We ran mBEEF on MgAgZn2Te4 in Ama2 (on the lattice of MgAgZn2Se4) and found that its density of states within about 0.4 eV of the Fermi energy is 0.268 states/eV per atom.
We ran r2SCAN+SOC on Zn<sub>2</sub>SbTi<sub>3</sub>O<sub>8</sub> in R-3m, rhombohedral (+2% biaxial strain in the (10-10) plane) and found that its density of states within about 0.4 eV of the Fermi energy is 0.363 states/eV per atom.